Calculated properties

When a Cl atom (bonded to Hf of the surface; accepting an H bond from O) of reacted Si(nPr)Cl3 (split into C3H7Cl2Si (on Hf and O) and Cl (on Hf)) on hydroxylated monoclinic HfO2(-111), with 2.3 terminal OH and 2.3 bridging OH per nm² (coverage 0.76 per nm²) is calculated with r2SCAN+rVV10 (remark: other products may be lower), the bond length Cl-Hf (to the surface) is 2.48 Å, the hydrogen-bond length from H to its acceptor (accepted from O) is 2.31 Å and the height above the adsorbate-free surface's top heavy atom is 0.9 Å.

When tau-Co₂₃B₆ is calculated with RPBE//rev-vdW-DF2 (remark: not checked against measurements; a lower electronic state may exist), the harmonic enthalpy of formation at 298 K is -0.143 eV/atom.

When layered hexagonal (held flat) Al0.75Sc0.25N with B on 8.33% of the cation sites (clamped to the wurtzite phase's (0001) plane at +3% biaxial strain, one quasi-random Al32Sc12B4N48 cell) is calculated with r2SCAN+rVV10 (remark: not checked against measurements), the energy relative to the wurtzite film is 116.8 meV per formula unit.

We ran PBEsol on V_Ti–V_Si complex in titanium disilicide (Cmcm) (remark: the same calculation in r2SCAN missed its lab check on diffusion in compounds; a lower path may exist) and found that its migration barrier (along a) is 2.16 eV, its activation energy of diffusion, formation plus migration (along a, stoichiometric crystal at 300 °C) is 4.36 eV, its migration barrier (along b) is 3.07 eV, its activation energy of diffusion, formation plus migration (along b, stoichiometric crystal at 300 °C) is 5.27 eV, its migration barrier (along c) is 2.17 eV and its activation energy of diffusion, formation plus migration (along c, stoichiometric crystal at 300 °C) is 4.37 eV.

We ran r2SCAN+rVV10 on the reaction O-H* + Hf(OtBu)4 → O-Hf(OtBu)3* + tBuOH (Hf(OtBu)4 = tetrakis(tert-butoxo)hafnium) at a full inhibitor layer of trimethoxy(propyl)silane (bound by Si(nPr)(OMe)3 + H* → SiC5H13O2* + CH4O; 2.8 per nm²), less one molecule per cell, on amorphous SiO2 with 4.1 OH per nm² (1.45 nm² cell) (remark: one patch of a glass that a learned potential made; the slab has a lower form) and found that its Bader charge of the reacting Hf atom at the transition state is 2.65 e.

When rock salt GaN with Ca on 4.17% of the cation sites and Si on 4.17% of the cation sites (stress-free, one quasi-random Ga44Ca2Si2N48 cell) is calculated with r2SCAN (remark: the same calculation in r2SCAN+rVV10 missed its lab check), the energy relative to the wurtzite phase is 875.1 meV per formula unit.

When the reaction Co(tmeda)Cl2* → Co(CH3N(CH3)CH2CHN(CH3)CH3)Cl2* + H* on Al/Co-terminated CoAl(110) (tmeda: tetramethylethylenediamine) is calculated with r2SCAN+rVV10//rev-vdW-DF2 (remark: this method puts whole depositions too far uphill; the energy of spin polarization is rev-vdW-DF2's; may be off by tenths of an eV, from the treatment of spin; the slab's lower magnetic state isn't used), the reaction energy (each species adsorbed separately) is -0.71 eV.

We ran ωB97M-V/SMD//B3LYP-D4 on the second intermediate in the aqueous cleavage of the Hf-O bond of Hf(OH)3-OSi(OH)3 (a cluster model of a silicate of Hf) by HCl (3 further explicit waters, etchant at 1 mol/L, its parts already together, a path on which the metal first binds the new group; at this point: with the bond whole and a new group other than water on the metal) and found that its Hf-O Wiberg bond order (bond to the leaving group) is 0.29, its intrinsic atomic orbital charge on the central Hf is 1.61 e, its intrinsic atomic orbital charge on the leaving O is -0.86 e and its Hf-Cl Wiberg bond order (new bond) is 0.63.

We ran r2SCAN-D4//PBE0-D3(BJ) on the gas-phase reaction Si(NMe2)3(NEt2) → Si(NMe2)2(NEt2) + NMe2 (remark: not checked against measurements) and found that its bond dissociation enthalpy at 298 K is 371.1 kJ/mol.

When the etch step (*Si)SiF3 → *SiF + SiF2(g) (SiF2 leaving; once the site has reacted with 2 F2) on Si(111) with one F bonded to every outermost Si atom (surface area of 1.15 nm² per cell) is calculated with rev-vdW-DF2//r2SCAN+rVV10 (remark: not checked against measurements; an adsorbed atom starts beneath the surface), the reaction energy (to the adsorbed products, before desorption) is 1.19 eV.

When the reaction OH(surface) + HCl(g) → Cl(surface) + H2O(g) on hydroxylated (010) face of beta-Ga₂O₃, originally bearing 5.8 terminal and 5.8 bridging OH per square nanometer, of which 11.6 per square nanometer are replaced by chlorine (surface area of 1.37 nm² per cell) is calculated with r2SCAN+rVV10 (remark: not checked against measurements; a rebuilt layer, which a real surface needn't reach), the mean reaction energy (from zero up to this coverage) is 0.00 eV and the mean reaction energy (from 8.7 per nm² up to this coverage) is 0.38 eV.

We ran rev-vdW-DF2 on WOF adsorbed on Si-terminated tetragonal WSi2(112) (remark: this method missed its lab check) and found that its adsorption energy (negative if bound) is -5.93 eV and its formation energy (against W(s), HF(g), H2O(g) and H2(g)) is -1.82 eV.

We ran harmonic transition-state theory on r2SCAN+rVV10//rev-vdW-DF2 on AlClI* → AlI* + Cl* on Al/Sc-terminated Al₃Sc(111) (remark: the same calculation in rev-vdW-DF2 missed its lab check on barriers) and found that its log10 of the forward rate constant in s⁻¹ (200 °C) is 10.1, its log10 of the forward rate constant in s⁻¹ (300 °C) is 10.5, its log10 of the forward rate constant in s⁻¹ (400 °C) is 10.8 and its log10 of the backward rate constant in s⁻¹ (300 °C, per site at unit coverages) is 9.5.

When the reaction Cl(g) → Cl(surface) on TiN(111), with a full layer of O in the places of the next N, after adsorbing 3.2 Cl per nm² (surface area of 0.93 nm² per cell) is calculated with RPBE//r2SCAN+rVV10 (remark: not checked against measurements; a rebuilt layer, which a real surface needn't reach), the mean reaction energy (from zero up to this coverage) is -3.36 eV.

When an isolated pair of neutral Li and Ne atoms (lowest electronic state found, head-on collision, by centre-of-mass energy) is calculated with scalar-relativistic MP2 (remark: not checked against measurements), the distance of closest approach (at 1000 eV) is 0.1731 Å and the distance of closest approach (at 3000 eV) is 0.0871 Å.

We ran LAK on r2SCAN geometries on an O atom (bonded to 1 In, 1 Ga and 1 Zn; 3.57 Å from the defect) at an O vacancy (charge +2; the missing O was bonded to 2 In and 1 Ga; nearest metals In at 2.6 Å, In at 2.6 Å, Zn at 2.8 Å, In at 2.9 Å and Ga at 3.1 Å) in amorphous InGaZnO₄ generated with a cooling rate of 270 K/ps (remark: such values missed their lab check; a learned potential made the glass) and found that its quadrupole coupling C_Q of ¹⁷O is 6.05 MHz.

When Ru replacing Ga (RuGa) in zinc-blende gallium arsenide (total spin moment of 0 μB in the +1 charge state and 1 μB in the 0 charge state) is calculated with r2SCAN + one-dimensional multiphonon theory with HSE06 coupling (remark: from an extrapolated curve; other routes probably dominate; such values missed their lab check badly, and real capture can be far faster), the direct multiphonon capture cross-section at 300 K (electron capture at charge +1) is 1e-17 cm².

When gaseous Ru(allyl)I(CO)2 (name: (allyl)dicarbonyliodoruthenium) is calculated with ωB97M-V//ωB97X-D3(BJ), the ground-state spin multiplicity is 1.

We ran ωB97X-D3(BJ) on the homogeneous gas reaction MoO₂Br₂ + SiF₂ → MoO₂(SiBrF₂)Br (bond insertion) and found that its transition-state entropy at 298 K and 1 bar (relative to the separated reactants, singlet path) is -154.1 J/(mol K) and its zero-point contribution to the transition-state enthalpy (relative to the separated reactants, singlet path) is 2.0 kJ/mol.

When the reaction Si2H6(g) → SiH3* + SiH3* (dissociative adsorption; the two halves go to the two atoms of one dimer) at whichever two nearby dimer atoms give the lowest path (bare Ge and bare Ge) on clean Ge-terminated Si(001)-(2×1) (three Ge layers) (A = 2.36 nm² per surface cell) is calculated with RPBE//r2SCAN+rVV10 (remark: not checked against measurements), the adsorption energy before reaction (negative if bound) is 0.23 eV and the reaction energy (from the separated reactants to the product) is -0.96 eV.

We ran optB88-vdW on rev-vdW-DF2 geometries on an ordered monolayer of the sulfonic acid C10H5F17O3S (R-SO3H → RSO3* + ½ H2, R = 1H,1H,2H,2H-perfluorodecyl) on unmodified tungsten (110) (molecules packed at 2.36 per nm², 1 to a cell) (remark: not checked against measurements) and found that its reaction energy per molecule (from the uncoated surface and the gas, negative if favourable) is -3.52 eV.

When atomic Si adsorbed on Ir(211) is calculated with optB88-vdW//rev-vdW-DF2 (remark: the same calculation in rev-vdW-DF2 missed its lab check), the formation energy (against SiH4(g) and H2(g)) is -2.25 eV.

We ran r2SCAN on off-center substitutional C at the Al site in Al₃Pt₂ (P3̄m1) (2d Wyckoff site of Al) and found that its relaxation volume (180-site supercell) is 0.3 Å³, its distance from the defect atom to the nearest Pt atom is 1.91 Å, its displacement of the C defect atom from the center of its site is 1.06 Å and its Bader charge of the C defect atom is -0.66 e.

When wurtzite Al0.67Sc0.33N with Ti on 4.17% of the cation sites and C on 4.17% of the anion sites (stress-free, one quasi-random Al30Sc16Ti2C2N46 cell, single domain) is calculated with r2SCAN+rVV10 (remark: not checked against measurements), the piezoelectric constant e33 is 2.70 C/m², the piezoelectric constant e31 is -0.74 C/m², the piezoelectric constant e15 is -0.21 C/m² and the piezoelectric constant e31,f of a clamped film is -2.56 C/m².

When the reaction Ru(EtCp)2 → Ru(EtCp)* + EtCp* (Ru(EtCp)2 = bis(ethylcyclopentadienyl)ruthenium) at a full inhibitor layer of 1,3-dimethylimidazol-2-ylidene (bound by IMe → C5H7N2* + ½ H2; 3.4 per nm²) on bare Cu(111) (1.48 nm² cell, gas at 10 Pa) is calculated with transition-state theory on r2SCAN+rVV10 (remark: not checked against measurements; a surface atom is drawn up, over an unknown barrier; from a constrained structure, not a true saddle; with estimated vibrations), the log10 of the prefactor of the reaction from the adsorbed state in s⁻¹ (250 °C) is 13.9 and the log10 of the rate constant of the reaction from the adsorbed state in s⁻¹ (250 °C) is -26.1.

When a-In-Ga-Zn-O (In:Ga:Zn = 1:4:1) containing an H_i defect (avg. over sites) is calculated with HISS (remark: a learned potential made the glass; not checked against measurements), the lowest single-hop barrier (charge +1, the proton moves to another O) is 0.76 eV.

We ran CCSD(T)//ωB97X-D3(BJ) on the gas-phase dissociative ionization e⁻ + HMe-amd → CH3NC(CH3)NH⁺ (rearranged) + CH3 + 2 e⁻ (parent molecule: N,N'-dimethylacetamidine) and found that its thermochemical threshold energy at 0 K is 9.67 eV.

When the reaction Rh(CH2CHCH2)3* + O* → Rh(CH2CHCH2)2(CH2CHCH)* + OH* on Rh(211) is calculated with rev-vdW-DF2 (remark: this method missed its lab check), the activation barrier from the separately adsorbed reactants is 1.25 eV.

When FeB-type hafnium monosilicide (Pnma) is calculated with r2SCAN+rVV10//rev-vdW-DF2, the harmonic enthalpy of formation at 298 K is -0.883 eV/atom.

When O at an interstitial position in the asymmetric Σ33 interface between (2̄ 1̄3 5)- and (3̄ 3̄ 2)-faced bcc Mo grains, 33.6° misorientation (MLFF-screened site, rank 47 out of 90 counting from the most stable, areal solute concentration 0.72 atoms/nm²) is calculated with PBEsol (remark: not checked against measurements), the segregation energy from its most stable site in bulk Mo (negative if bound) is -0.96 eV.

When SiBrI₃ on the Si-terminated (110) surface of Mo₃Si is calculated with detailed balance with unit sticking on RPBE//rev-vdW-DF2 (remark: the same calculation in rev-vdW-DF2 missed its lab check on binding energies), the log10 of the desorption rate constant in s⁻¹ (200 °C) is 9.0, the log10 of the desorption rate constant in s⁻¹ (300 °C) is 10.5 and the log10 of the desorption rate constant in s⁻¹ (400 °C) is 11.4.

We ran DD-RSH-CAM on Ta in an interstitial position (Taᵢ) in 2H-molybdenum diselenide (P6₃/mmc) and found that its distance from the Ta atom to its nearest neighbour, Se (charge +3) is 2.58 Å, its distance from the Ta atom to its nearest neighbour, Se (charge +2) is 2.60 Å and its distance from the Ta atom to its nearest neighbour, Se (charge -1) is 2.35 Å.